We ran HSE06 on MgCd4Se5 (I-4) and found that its theoretical smallest direct gap is 1.881 eV.
We ran r²SCAN on Sr2MgPt4Ga3 (P-4m2) and found that its lattice constant a is 4.234 Å and its lattice constant c is 11.07 Å.
When silicon replacing copper (Si_Cu) (site 2 of 2) in famatinite-type Cu3SbSe4 (sublattice concentration 1/24) is calculated with r²SCAN, the substitution energy is 0.56 eV.
We ran r2SCAN+SOC on a neutral yttrium vacancy (V_Y) (site 1 of 2) in CaY2HfAs4 (No. 10) (32-atom host supercell, chemical potentials taken from the elemental phases) (remark: doubtful: it includes the strain energy of another functional's geometry) and found that its defect formation energy is 5.84 eV.